Calculated properties

According to DFT (r2SCAN), Ba5Au2O8 in I4/mmm (at 300 K) has an a-axis phonon thermal conductivity κ$_{ph}$ of 2.2 W m-1 K-1, a b-direction phonon thermal conductivity k$_{ph}$ of 2.2 W m-1 K-1 and a lattice thermal conductivity κ$_l$ in the c direction of 2.7 W m-1 K-1.
At the r²SCAN+rVV10 level, BiSb$_3$Se$_6$ in #11 (at 300 K) shows an a-axis phonon thermal conductivity κ$_{ph}$ of 0.49 W m-1 K-1, a b-direction phonon thermal conductivity k$_{ph}$ of 0.98 W m-1 K-1 and a lattice thermal conductivity κ$_l$ in the c direction of 0.23 W m-1 K-1.
At the DFT (r2SCAN) level, Cu$_2$ZnSiSe$_4$ in #31 (at 600 K) shows an a-axis phonon thermal conductivity κ$_{ph}$ of 2.3 W m-1 K-1, a b-direction phonon thermal conductivity k$_{ph}$ of 2.0 W m-1 K-1 and a lattice thermal conductivity κ$_l$ in the c direction of 2.5 W m-1 K-1.
At the r²SCAN+rVV10 level, BaGa$_2$GeSe$_6$ in #1 (at 600 K) shows a lattice thermal conductivity κ$_L$ of 0.48 W m-1 K-1, a lattice thermal conductivity κ$_{pure}$ of isotopically pure material of 0.48 W m-1 K-1, a κ$_{ph}$ with boundary scattering for 100 nm grains of 0.44 W m-1 K-1, a phonon thermal diffusivity D$_{ph}$ of 0.31 mm²/s, a C$_V$ per unit volume of 1.54 MJ/(m³ K) and a heat-capacity-weighted anharmonic phonon linewidth as a percentage of frequency of 5.9.
At the DFT (r2SCAN) level, 2H-CuScO$_2$ (at 600 K) shows an a-axis phonon thermal conductivity κ$_{ph}$ of 8.9 W m-1 K-1, a b-direction phonon thermal conductivity k$_{ph}$ of 8.9 W m-1 K-1 and a lattice thermal conductivity κ$_l$ in the c direction of 14 W m-1 K-1.
According to DFT (r2SCAN), CaSeO$_3$ in #62 (at 600 K) has a lattice thermal conductivity κ$_L$ of 2.6 W m-1 K-1, a lattice thermal conductivity κ$_{pure}$ of isotopically pure material of 2.6 W m-1 K-1, a κ$_{ph}$ with boundary scattering for 100 nm grains of 2.3 W m-1 K-1, a phonon thermal diffusivity D$_{ph}$ of 0.97 mm²/s, a C$_V$ per unit volume of 2.67 MJ/(m³ K) and a heat-capacity-weighted anharmonic phonon linewidth as a percentage of frequency of 4.8.
According to r²SCAN+rVV10, Ca$_4$P$_2$Te in #122 (at 600 K) has an a-axis phonon thermal conductivity κ$_{ph}$ of 1.0 W m-1 K-1, a b-direction phonon thermal conductivity k$_{ph}$ of 1.0 W m-1 K-1 and a lattice thermal conductivity κ$_l$ in the c direction of 1.3 W m-1 K-1.
According to DFT (r2SCAN), RbAu(IO$_3$)$_4$ in #5 (at 600 K) has a lattice thermal conductivity κ$_L$ of 0.67 W m-1 K-1, a lattice thermal conductivity κ$_{pure}$ of isotopically pure material of 0.67 W m-1 K-1, a κ$_{ph}$ with boundary scattering for 100 nm grains of 0.64 W m-1 K-1, a phonon thermal diffusivity D$_{ph}$ of 0.29 mm²/s, a C$_V$ per unit volume of 2.30 MJ/(m³ K) and a heat-capacity-weighted anharmonic phonon linewidth as a percentage of frequency of 7.8.
At the DFT (r2SCAN) level, KY$_2$CuS$_4$ in #63 (at 300 K) shows an a-axis phonon thermal conductivity κ$_{ph}$ of 4.5 W m-1 K-1, a b-direction phonon thermal conductivity k$_{ph}$ of 2.4 W m-1 K-1 and a lattice thermal conductivity κ$_l$ in the c direction of 2.7 W m-1 K-1.
According to DFT (r2SCAN), ZnBe3Se4 in P-43m (at 600 K) has a lattice thermal conductivity κ$_L$ of 13 W m-1 K-1, a lattice thermal conductivity κ$_{pure}$ of isotopically pure material of 14 W m-1 K-1, a κ$_{ph}$ with boundary scattering for 100 nm grains of 7.1 W m-1 K-1, a phonon thermal diffusivity D$_{ph}$ of 6.1 mm²/s, a C$_V$ per unit volume of 2.13 MJ/(m³ K) and a heat-capacity-weighted anharmonic phonon linewidth as a percentage of frequency of 1.4.
At the r²SCAN+U level, Ag$_2$FeGaO$_4$ in #164 (at 600 K) shows an a-axis phonon thermal conductivity κ$_{ph}$ of 8.4 W m-1 K-1, a b-direction phonon thermal conductivity k$_{ph}$ of 8.4 W m-1 K-1 and a lattice thermal conductivity κ$_l$ in the c direction of 11 W m-1 K-1.
According to DFT (r2SCAN), K$_2$Ta$_4$O$_{11}$ in #167 (at 300 K) has an a-axis phonon thermal conductivity κ$_{ph}$ of 1.5 W m-1 K-1, a b-direction phonon thermal conductivity k$_{ph}$ of 1.5 W m-1 K-1 and a lattice thermal conductivity κ$_l$ in the c direction of 2.7 W m-1 K-1.
According to r²SCAN+U, ZnMnTi(PO₄)₃ in Cc, no. 9 (for T = 300 K) has a lattice thermal conductivity κ$_L$ of 1.2 W m-1 K-1, a lattice thermal conductivity κ$_{pure}$ of isotopically pure material of 1.2 W m-1 K-1, a κ$_{ph}$ with boundary scattering for 100 nm grains of 1.2 W m-1 K-1, a phonon thermal diffusivity D$_{ph}$ of 0.53 mm²/s, a C$_V$ per unit volume of 2.27 MJ/(m³ K) and a heat-capacity-weighted anharmonic phonon linewidth as a percentage of frequency of 7.1.
At the r²SCAN+U level, Sr2FeSbO6 in P21/c (at 600 K) shows a lattice thermal conductivity κ$_L$ of 1.8 W m-1 K-1, a lattice thermal conductivity κ$_{pure}$ of isotopically pure material of 1.8 W m-1 K-1, a κ$_{ph}$ with boundary scattering for 100 nm grains of 1.7 W m-1 K-1, a phonon thermal diffusivity D$_{ph}$ of 0.58 mm²/s, a C$_V$ per unit volume of 3.12 MJ/(m³ K) and a heat-capacity-weighted anharmonic phonon linewidth as a percentage of frequency of 7.1.
According to r²SCAN+rVV10, Bi$_2$OS$_2$ in #129 (at 300 K) has an a-axis phonon thermal conductivity κ$_{ph}$ of 3.9 W m-1 K-1, a b-direction phonon thermal conductivity k$_{ph}$ of 3.9 W m-1 K-1 and a lattice thermal conductivity κ$_l$ in the c direction of 0.95 W m-1 K-1.
According to r²SCAN+rVV10, WMoSe4 in P-3m1 (at 600 K) has a lattice thermal conductivity κ$_L$ of 17 W m-1 K-1, a lattice thermal conductivity κ$_{pure}$ of isotopically pure material of 18 W m-1 K-1, a κ$_{ph}$ with boundary scattering for 100 nm grains of 9.9 W m-1 K-1, a phonon thermal diffusivity D$_{ph}$ of 8.8 mm²/s, a C$_V$ per unit volume of 1.96 MJ/(m³ K) and a heat-capacity-weighted anharmonic phonon linewidth as a percentage of frequency of 0.56.